Simulation summary

According to DFT-PBE, TaSiC2 (11-20) [P6_3mc] (6.4 Å thick layer) has an E_vac − E_VBM of 4.21 eV.
According to DFT-PBE, In4PN3 [P-43m] has a highest phonon frequency at q = 0 for the cell used in the calculation of 467.3 cm^-1 and an excess enthalpy over a mechanical mixture of F-43m InP and F-43m InN of 120.0 meV atom⁻¹.
At the DFT (LDA) level, pyrochroite H2MnO2 (remark: not the ground state) shows a net magnetic moment μ of 1.00 μB per atom.
At the DFT-PBEsol level, Ti4GaAl3 [Cmmm] shows a mean density of states in a window of roughly ±0.4 eV centred on EF of 0.843 states/eV per atom.
At the DFT-PBEsol level, the (11-20) surface of GaAlPAs [P3m1] (7.9 Å film) shows an E_vac − E_VBM of 5.45 eV.
According to PET-OMat-S (machine-learned potential), Cd3Zn2Te5 [Imm2] has a Hill-averaged shear modulus GH of 16.32 GPa, a Young's modulus (Voigt–Reuss–Hill average) of 42.69 GPa and a Poisson's ratio from the Hill-averaged bulk and shear moduli of 0.308.
According to DFT-PBE, HfZr (11-20) [P-6m2] (4.8 Å thick layer) (remark: doubtful: it includes the strain energy of another functional's geometry) has a specific surface energy of 1.72 J m⁻².
At the PBE+D3(BJ) level, neutral interstitial H (H(i)) in LaMg4Si3 [P4/mmm] (simulation box of 32 atoms) shows a mean density of states in a window of roughly ±0.4 eV centred on EF of 0.236 states/eV per atom.
According to DFT-PBEsol, W2MoN3 [R32] has a mean density of states in a window of roughly ±0.4 eV centred on EF of 0.534 states/eV per atom.
At the DFT-r2SCAN level, MoSi4C5 [P3m1] shows a unit cell dimension a of 3.094 angstrom and a c-axis lattice parameter of 13.11 angstrom.
At the DFT-r2SCAN level, half-Heusler ZrPtSn (110) (9.1 Å thick layer) shows a workfunction of 4.08 eV.
According to MACE-MPA-0 (machine-learned potential), In2Ga2PSb3 [Cm] has a Hill-averaged shear modulus GH of 21.79 GPa, a Young's modulus (Voigt–Reuss–Hill average) of 56.49 GPa, a highest phonon frequency at q = 0 for the cell used in the calculation of 295.2 cm^-1 and an excess enthalpy over a mechanical mixture of Cm In4PSb3 and Cm Ga4PSb3 of 15.23 meV atom⁻¹.